wet-etch step in which aqueous H2F3⁻ breaks the Si-O bond of the SiO2 cluster model Si(OH)3-OSiH3, 3 extra explicit H2O, [etchant] = 1 M, associative alternative to the lowest pathway found; r2SCAN-D4/SMD//B3LYP-D4 (remark: this method missed its lab check); effective activation Gibbs energy at 25 °C (maximum rise above the lowest preceding minimum, reactants included): 44.5 kJ mol⁻¹
bare Ru(0001) slab, bis(ethylcyclopentadienyl)ruthenium adsorbed on a full inhibitor layer of butanal (bound by butanal → C4H7O* + ½ H2; 3.8 per nm²), less one molecule per cell,, 1.57 nm² periodic slab model; optB88-vdW//r2SCAN+rVV10 (remark: not checked against measurements; the inhibitors move aside, over an unknown barrier); E_ads of the molecule (negative = bound): -1.19 eV
amorphous InGaZnO4 with a low mass density of 5.53 g cm⁻³, O atom (bonded to 2 In and 1 Ga at 1.80 to 2.27 Å), sample 4, generated by quenching, no defect introduced; LAK on r2SCAN geometries (remark: such values missed their lab check; a learned potential made the glass); ¹⁷O quadrupolar coupling constant C_Q: 4.71 MHz
amorphous In-Ga-Zn-O (In:Ga:Zn = 4:2:3), O atom (bonded to 3 In and 1 Ga; 3.85 Å from the defect) at an O vacancy holding two H (charge +2; as one H on metal and a hydroxyl; the missing O was bonded to 2 In and 2 Ga; nearest metals Ga at 1.8 Å, Ga at 2.2 Å, In at 2.4 Å, In at 2.5 Å and Zn at 3.5 Å); DFT (r2SCAN) (remark: not checked against measurements; a learned potential made the glass; without the cell's charged background, about 0.2 eV higher per unit of positive charge; with the core hole its sign may differ); initial-state O 1s core-level binding energy shift relative to the O average in the defect-free film: 0.49 eV; ΔE_B(O 1s, initial state) with respect to the same site in the defect-free cell: 0.00 eV
InAl7N8 (Cm), Cd on In's site, an ordered alloy; hybrid DFT (HSE06) (remark: a lower state may be missing; not checked against measurements); PL FWHM (300 K, electron capture, initial charge 0): 0.47 eV
added K atom in a-La2O3, charge: +1, configurational average over supercells; HSE06 on r2SCAN geometries (remark: not checked against measurements; a learned potential made the glass; a lower path may be missing; a saddle is unconfirmed); energy barrier to migrate 10 Å from the most stable site: 3.24 eV
titanium disilicide (Fddd, no. 70), iron-on-titanium substitution, a < b < c; PBEsol + defect scattering theory (remark: not checked against measurements; it's magnetic in only some functionals); direction-averaged residual resistivity per atomic percent in the dilute limit: 26.6 μΩ cm per at.%
gaseous SnF4(PH3); PBE0-D3(BJ); dipole moment: 6.33 D; HOMO level: -9.66 eV; computed frontier orbital energy gap: 7.24 eV; vibrational zero-point energy: 91.5 kJ mol⁻¹; standard molar entropy at 298 K: 406 J/(mol K); harmonic frequency of the strongest IR band: 641 1/cm
Mo substituting for Ni at the Σ5 (310)[001] symmetric tilt grain boundary in CsCl-type NiAl, 3.86 solute atoms per nm²; LAK + Landauer transport (remark: the same calculation in r2SCAN missed its lab check on pure metals' clean boundaries; may not be converged); RA_doped − RA_clean: 0.25 fΩ m²; resistance-area product: 0.845 fΩ m²; mean electron reflectivity: 45.7 %; Landauer G/A: 0.5415 ×10¹⁵ S/m²
amorphous Al2O3 with 7.2 OH per nm², methylsilane adsorbed, 1.11 nm² cell; optB88-vdW//r2SCAN+rVV10 (remark: not checked against measurements; includes a surface proton's move; one patch of a glass that a learned potential made; the slab has a lower form); E_ads of the molecule (negative = bound): -0.59 eV
reaction H2* → 2 H* on Al-terminated θ-CuAl2(001) precovered with 8.2 CH3 per nm², periodic surface cell of 1.46 square nanometres; rev-vdW-DF2 (remark: the surface itself rearranges); d_TS(H–H) of the breaking bond: 1.00 angstrom; imaginary frequency of the transition state (magnitude, rigid slab): 393 1/cm; transition-state net Bader charge of the adsorbate: -0.67 e; change in forward activation energy on including zero-point energy: -0.05 eV
the reaction HCO* → CO* + H* on W(110); r2SCAN+rVV10//rev-vdW-DF2 (remark: not checked against measurements); ΔE_r (each adsorbed species calculated separately): -0.12 eV
HCOOH(ads) → HCOO(ads) + H(ads) on the Mo(111) surface; harmonic transition-state theory on optB88-vdW//rev-vdW-DF2 (remark: the same calculation in rev-vdW-DF2 missed its lab check on barriers); log10(k_f/s⁻¹) at 200 °C: 7.9; log10(k_f/s⁻¹) at 300 °C: 8.8; log10(k_f/s⁻¹) at 400 °C: 9.4; log10 of the reverse rate coefficient in s⁻¹ per surface site at 300 °C, for unit coverages of the reacting species: -1.8; log10 of the reactive sticking coefficient at 300 °C: 0.0
α-cristobalite SiO2(101) slab terminated by 4.9 single Si–OH groups per nm² of surface, etch step (*O)3SiCl + Cl2(g) → (*O)2SiCl2 + *OCl (Cl2 breaking the Si-O back bond), lateral cell size: 1.63 nm²; transition-state theory on HSE06-D3(BJ)//r2SCAN+rVV10 with a ωB97M-V cluster correction (remark: r2SCAN+rVV10 missed its lab check on barriers; a lower path may exist); log₁₀[r(1 Torr, 25 °C)/s⁻¹] for reaction from the gas phase (r per free site): -51.1; log₁₀[r(1 Torr, 250 °C)/s⁻¹] for reaction from the gas phase (r per free site): -28.5; log₁₀[r(1 Torr, 600 °C)/s⁻¹] for reaction from the gas phase (r per free site): -16.2; log10 of the rate constant in s⁻¹ for reaction from the adsorbed state at 25 °C: -46.6; log10 of the rate constant in s⁻¹ for reaction from the adsorbed state at 250 °C: -21.7; log10 of the rate constant in s⁻¹ for reaction from the adsorbed state at 600 °C: -8.5
clean monoclinic ZrO2(-111) slab, Cl atom (in Cl4Si2; bonded to Si, and to Zr of the surface) of reacted Si2Cl6 (split into Cl4Si2 (on O and Zr) and 2 × Cl (on Zr)), coverage 0.75 × 10¹⁴ cm⁻²; r2SCAN on r2SCAN+rVV10 geometries (remark: other products may be lower); ground-state QTAIM charge of Cl: -0.73 e; Bader charge on Cl in the core-hole state, including the charge of the hole: 0.01 e; Bader electrons gained by the adsorbate upon core-hole creation (overestimates the charge transfer): 0.17
amorphous In-Ga-Zn oxide (In:Ga:Zn = 10:1:1), nearest metal to an H on metal at interstitial H (charge -1); HSE06 ΔSCF on r2SCAN geometries (remark: not checked against measurements; a learned potential made the glass; without the cell's charged background, about 0.2 eV higher per unit of positive charge; some sites include a lasting rearrangement of the glass; most sites probably have a lower form); ΔE_B(In 3d) relative to the In average in the defect-free film (mean of 14 sites where the atom is In): -0.15 eV; In 3d BE shift vs. the defect-free film's In mean (lowest of 14 In sites): -0.61 eV; XPS binding-energy shift of In 3d from the indium average in the defect-free film (highest value among 14 sites where the probed atom is In): 0.21 eV; In 3d XPS binding energy shift from the indium average of the defect-free film, mean of the 4 sites coordinated to 4 O and 1 H: 0.04 eV; In 3d XPS binding energy shift from the indium average of the defect-free film, mean of the 10 sites coordinated to 5 O and 1 H: -0.22 eV
bare (100) face of TiN, reaction [C6H13S]* + Ru(tmm)(CO)3 → [C6H13S]Ru(tmm)(CO)2* + CO (Ru(tmm)(CO)3 = tricarbonyl(trimethylenemethane)ruthenium) at a full inhibitor layer of hexanethiol (bound by HexSH → C6H13S* + ½ H2; 5.6 per nm²), less one molecule per cell,, 1.78 nm² surface unit cell, gas-phase pressure of 10 Pa; transition-state theory on rev-vdW-DF2//r2SCAN+rVV10 (remark: not checked against measurements; a higher saddle may lie on the way; an unconfirmed saddle; its electronic state is in doubt; other bonds change too; with estimated vibrations); k_B T² d ln k/dT for the reaction from the adsorbed state at 250 °C: 3.20 eV; log10 of the rate constant from the adsorbed state in s⁻¹ at 250 °C: -19.6
splitting of a free PH(SiH3) molecule into neutral P(SiH3) and H fragments; CCSD(T)//ωB97X-D3(BJ) (remark: not checked against measurements); energy required to break the bond at T = 0 K: 3.22 eV
ordered Hf0.5Zr0.5O2 (Pc, no. 7), defect pair of a magnesium-on-hafnium substitution and hydrogen in an interstitial position, polar orthorhombic phase, Hf and Zr in alternate (001) planes, charge -1, C1 symmetry, local vibrational mode: the highest of 2, mainly a stretch of O-H; DFT (r2SCAN); Δω_harm (H→D at the defect): -993.1 1/cm; harmonic frequency ratio r = ω(H)/ω(D) for deuterium substitution of the defect's hydrogen: 1.375; harmonic isotopic shift on replacing ¹⁶O with ¹⁸O at a site 0.97 Å from the defect's H: -11.3 1/cm
heavily doped Ge (Fd-3m) with In substituting for 0.463% of the host atoms (2.0×10²⁰ cm⁻³), periodic dopants in charge state q = 0, undoped lattice parameters from r2SCAN, w/o SOC, CB edge taken as E_c(L); LAK on r2SCAN geometries (remark: not checked against measurements); band velocity at E_F normalised to the undoped value after correction for band folding by the dopant array: 0.98; Fermi-surface spectral weight of the unfolded band: 90 %; relative In weight in the band's Fermi-surface states: 2.1 %; percentage contribution of the replaced atom to the undoped band at the Fermi level: 0.5 %
L12 TaRh3 (Pm-3m), r2SCAN structure; PBEsol + Boltzmann transport with a constant relaxation time (remark: the same calculation in r2SCAN missed its lab check on Hall coefficients for a constant mean free path); weak-field ordinary Hall coefficient at 295 K: 2.65 ×10⁻¹⁰ m³/C
wurtzite Al0.75Sc0.25N with Y on 8.33% of the cation sites, (0001) film at +3% biaxial strain, one quasi-random Al32Sc12Y4N48 cell, single domain; DFT (r2SCAN) (remark: not checked against measurements); elastic constant C11: 265 GPa; elastic constant C12: 121 GPa; elastic constant C13: 121 GPa; elastic constant C33: 171 GPa; elastic constant C44: 115 GPa
diamond cubic Si (Fd-3m), B on Si's site next to interstitial Fe, charge +1, spin 2, about Cs symmetry, nucleus: Fe with 1 B at 2.17 Å and 9 Si at 2.44 to 2.87 Å, part of the defect and with the most spin; hybrid DFT (HSE06) (remark: transition-metal guests' couplings missed their lab check; the orbital term is left out, and may be large); isotropic ⁵⁷Fe hyperfine coupling constant A_iso: -13.0 MHz; axial component T of the ⁵⁷Fe hyperfine tensor (A∥ = a_iso + 2T): 3.22 MHz
4H-SiC (P63mc), B on C's site, 4H polytype, quasi-cubic (k) C site, charge -1, no free-carrier scattering, averaged over directions; HSE06 (partly with r2SCAN force constants) + T-matrix and Boltzmann transport (remark: the same calculation in r2SCAN missed its lab check on dopants that give free carriers; the defect's scattering is probably a little low; the change in the bonds probably reaches beyond the atoms calculated); defect concentration for a 10% reduction in lattice thermal conductivity at 300 K: 1.3e+20 cm^-3
rutile-type TiO2 with 2 substitutional Ga on the Ti sublattice and 1 vacancy on the O sublattice per 8-formula-unit cell, lowest-energy ordering identified, epitaxial (001) film strained biaxially by +2%, P1, parent rutile axes with a ≤ b; PBEsol on r2SCAN+rVV10 geometries (remark: this method missed its lab check); optical relative permittivity parallel to a: 5.81; high-frequency dielectric constant along b: 5.93; ε^∞_cc: 6.89
Pt(111) + 1.2 H/nm² (adsorbed on the bare surface), in-plane supercell area: 0.80 nm2; r2SCAN+rVV10 (remark: r2SCAN+rVV10's magnetism here may be an artefact); no. of broken back bonds (whole cell): 0.0
AlN(10-10), with one NH2 on each top Al and one H on each top N, after adsorbing 1.1 HF per nm², in-plane supercell area: 0.93 nm2; r2SCAN+rVV10 (remark: from a provisional projection); mean ICOHP for F-Al pairs where the added F binds to 1 Al: -7.32 eV; average covalent bond order ICOBI between F and Al for newly added F bonded to 1 Al: 0.57
P42/nmc tetragonal ZrO2, Er on 12.5% of cation sites, compensating O vacancies on 3.12% of O sites, 0 GPa, Zr28Er4O62 quasirandom supercell, single configuration; r2SCAN+rVV10 (remark: this method missed its lab check); orientationally averaged static dielectric constant, clamped cell: 34.5; minimum principal value of the static relative permittivity tensor at fixed strain: 26.8; intermediate principal static dielectric constant (strain-clamped): 36.0; largest principal static dielectric constant at fixed strain: 40.7
the reaction SiHI3* → SiI3* + H* on Ni/Si-terminated NiSi(111); harmonic transition-state theory on r2SCAN+rVV10//rev-vdW-DF2 (remark: the same calculation in rev-vdW-DF2 missed its lab check on barriers; further bonds break past the saddle); log10(k_f/s⁻¹) at 200 °C: 11.7; log10(k_f/s⁻¹) at 300 °C: 11.8; log10(k_f/s⁻¹) at 400 °C: 12.0; log10 of the reverse rate coefficient in s⁻¹ per surface site at 300 °C, for unit coverages of the reacting species: -2.7; log10 of the reactive sticking coefficient at 300 °C: 0.0
chlorinated monoclinic HfO2(-111) at 2.3 terminal plus 6.9 bridging Cl per nm², etch step *HfCl3 + *O + HF(g) + H2O(g) → *HfCl3-F + *O-H + H2O(g) (HF splitting its H-F bond over HfCl3 and O, with H2O as the proton's relay), in-plane supercell area: 1.31 nm2; r2SCAN+rVV10 (remark: includes the strain of a crowded layer; the saddle covers only a later part of the step); hafnium-fluorine distance in the transition-state geometry, for the bond that forms: 2.00 angstrom; O-H distance at the transition state (a bond that the reaction forms, shorter of two): 0.98 Å; O-H distance at the transition state (a bond that the reaction forms, longer of two): 1.19 Å; F-H separation at the saddle point (bond broken in the reaction): 1.73 angstrom; O-H separation at the saddle point (bond broken in the reaction): 1.28 angstrom; lower bound on the imaginary frequency of the first-order saddle point: 507 1/cm
amorphous In-Ga-Zn oxide (In:Ga:Zn = 2:2:1), O atom (bonded to 2 In, 1 Ga and 1 Zn; 2.66 Å from the defect) at interstitial H (charge -1; as H on metal; nearest metals In at 1.7 Å, Ga at 2.5 Å, Ga at 2.6 Å, Ga at 3.3 Å and Ga at 3.3 Å); LAK on r2SCAN geometries (remark: such values missed their lab check; a learned potential made the glass; the structure isn't a minimum in HSE06; usually not the lowest form at this charge); ¹⁷O quadrupolar coupling constant C_Q: -2.28 MHz
removal of CO from gaseous FeF(CO)4 to leave FeF(CO)3; PBE0-D3(BJ)//ωB97X-D3(BJ) (remark: not checked against measurements; a ground state's spin is unsure); energy required to break the bond at T = 0 K: 0.74 eV